Ga2Al2Se5S (Cm)
functional: rev-vdW-DF2
remark: doubtful: it includes the strain energy of another functional's geometry
formation energy per atom: -0.7 eV atom⁻¹

monoclinic Hf₂ZrS₄Te₂ (No. 12)
functional: MACE-MPA-0 (machine-learned potential)
remark: doubtful: it includes the strain energy of another functional's geometry
formation energy per atom: -1.3 eV atom⁻¹